Simulation summary

1. VMn2Zn [P4/mmm], neutral Zn-on-V antisite, 32-atom cell: GGA-PBEsol (remark: doubtful) DOS near E$_{F}$ (about ±0.4 eV) 0.582 states/eV per atom, spin polarization near the Fermi level -38.49 %, net spin magnetisation per cell 25.14 μ_B, maximum spin magnetic moment on a single atom 2.064 μ_B
2. HgPb$_{2}$S$_{2}$I$_{2}$ [C2/m], neutral vacancy on the lead sublattice, supercell size: 35 atoms: r2SCAN+rVV10 mean radial shift ⟨Δr⟩ of the defect's first neighbours (negative if inward) -0.139 angstrom, largest atomic shift in the host crystal 0.232 angstrom
3. scandium aluminate perovskite [Pnma], substitutional manganese on the aluminum site, sublattice concentration 1/8: AK13 net spin magnetisation per cell 4 μ_B, maximum spin magnetic moment on a single atom 3.723 μ_B
4. Mo2ReS5Te [Cm], Bi substituting for Te, 1 in 4: HSE06+D3(BJ) (remark: doubtful: it includes the strain energy of another functional's geometry) energy of substitution -0.2 eV
5. Ni2InTaO6 [R3], S substituting for O (site 1 of 2), 1 in 24: GGA-PBEsol calculated widest band gap in the vicinity of the Fermi level 0.799 eV, calculated E$_{LUMO}$ − E$_{HOMO}$ 0.799 eV
6. Pt$_{4}$MoV [Pmmm]: GGA-PBEsol R(589 nm) 66.12 %, index of refraction at 589 nm 5.054, extinction coefficient κ (λ = 589 nm) 4.797, index of refraction at 193 nm 1.173, extinction coefficient κ (λ = 193 nm) 2.061
7. BiCaO$_{2}$Cl [P2$_{1}$/m], (001) surface plane, 14.9 Å thick: r²SCAN valence band maximum below the vacuum level 5.1 eV
8. ordered Ba$_{0.75}$Sr$_{0.25}$ [C2/m], (100) surface plane, 6.1 Å thick: r²SCAN (remark: doubtful) DOS near E$_{F}$ (about ±0.2 eV) 1.372 states/eV per atom
9. NiTa$_{2}$Ge [P2$_{1}$/m], (010) surface plane, 3.6 Å thick: GGA-PBEsol work function 4.3 eV
10. CuCoF$_{6}$ [R$\bar{3}$], substitutional iron on the cobalt site, sublattice concentration 1/4: r2SCAN+rVV10 (remark: doubtful) net spin magnetisation per cell 9 μ_B, maximum spin magnetic moment on a single atom 3.957 μ_B
11. ordered Cd$_{0.25}$Hg$_{0.75}$Te [P$\bar{4}$m2], substitutional zinc on the mercury site (site 2 of 2), sublattice concentration 1/12: LDA (remark: doubtful: it includes the strain energy of another functional's geometry) energy of substitution -0.2 eV
12. lithium niobate (LiNbO$_{3}$) [Pm], substitutional fluorine on the oxygen site (2-fold site), sublattice concentration 1/18: HSE (remark: doubtful: it includes the strain energy of another functional's geometry) energy of substitution -0.4 eV
13. ZnMn$_{4}$Ta [F$\bar{4}$3m], neutral antisite manganese on the zinc sublattice, supercell size: 24 atoms: r²SCAN (remark: doubtful) maximum spin magnetic moment on a single atom 3.301 μ_B
14. In$_{3}$N$_{2}$P [P3m1], neutral vacancy on the indium sublattice (site 6 of 6), 36-atom supercell, referenced to the pure elements: GGA-PBEsol E$_{f}$ 4.5 eV
15. Bi$_{3}$Rh$_{6}$Te$_{8}$Se [P1], pair in the middle configuration: r2SCAN+SOC (remark: doubtful: it includes the strain energy of another functional's geometry) defect–defect interaction energy (negative if attractive) 0.072 eV
16. In$_{2}$ZnPdPt$_{2}$Hf$_{3}$ [Amm2]: r²SCAN E$_{f}$ -0.8 eV per atom
17. Al$_{12}$NiRu [Amm2], neutral vacancy on the aluminum sublattice (next to 10 Al and 1 Ni), supercell size: 42 atoms: GGA-PBEsol DOS near E$_{F}$ (about ±0.4 eV) 0.364 states/eV per atom
18. SnTiTe$_{4}$ [Cmc2$_{1}$]: HSE calculated E$_{g}$ 0.6 eV
19. Au$_{2}$ZrHfGe$_{4}$ [P4mm], neutral antisite gold on the hafnium sublattice, supercell size: 32 atoms: r²SCAN DOS near E$_{F}$ (about ±0.4 eV) 0.376 states/eV per atom
20. ordered Cd$_{0.5}$Zn$_{0.5}$O [Pna2$_{1}$], (100) surface plane, 14.7 Å thick: HISS calculated E$_{g}$^dir 2.430 eV
21. CrAgTe$_{2}$ [R$\bar{3}$m]: LDA net spin moment 0.8 Bohr magnetons per atom
22. CrB-type YGe: r2SCAN+rVV10 DOS near E$_{F}$ (about ±0.2 eV) 0.449 states/eV per atom, average Fermi velocity 5.184 10⁵ m/s
23. In$_{3}$Se$_{4}$ [R$\bar{3}$m], substitutional iridium on the indium site (6-fold site), sublattice concentration 1/12: HSE06+D3(BJ) (remark: doubtful) energy of substitution 1.1 eV
24. Pb2RuBiO6 [P21/c], (001) surface, 4.2 Å film: HSE (remark: not the ground state) net spin moment 0.1 Bohr magnetons per atom
25. 2H-WS2 [P63/mmc], Mg substituting for W, 1 in 8: r2SCAN+D3(BJ) energy of substitution 3.3 eV
26. Cu$_{2}$Co [P$\bar{6}$m2], (11$\bar{2}$0) surface plane, 3.7 Å thick: r²SCAN net spin moment 0.6 Bohr magnetons per atom
27. PtRhYSi$_{2}$ [Cmme], substitutional zirconium on the yttrium site, sublattice concentration 1/6: GGA-PBEsol DOS near E$_{F}$ (about ±0.4 eV) 0.383 states/eV per atom
28. SnGa$_{4}$Sb$_{2}$Se [I$\bar{4}$2m], substitutional arsenic on the antimony site, sublattice concentration 1/10: GGA-PBEsol energy of substitution -0.3 eV
29. ZnIr$_{2}$Y$_{3}$Mg$_{3}$ [P31m], neutral zinc interstitial, supercell size: 27 atoms: HSE DOS near E$_{F}$ (about ±0.4 eV) 0.516 states/eV per atom
30. Co$_{6}$MnP$_{4}$ [P$\bar{6}$m2]: WC (remark: doubtful: it includes the strain energy of another functional's geometry) E$_{f}$ -0.6 eV per atom
31. Ru7Rh5 [P3m1], Fe substituting for Rh (site 4 of 5), 20% Fe: LAK DOS near E$_{F}$ (about ±0.4 eV) 0.986 states/eV per atom, spin polarization near the Fermi level -7.17 %, net spin magnetisation per cell 2.578 μ_B, maximum spin magnetic moment on a single atom 3.162 μ_B
32. Pb$_{3}$SnFe$_{2}$ [Fmm2]: PBEsol+DMFT calculated E$_{g}$ 0.0 eV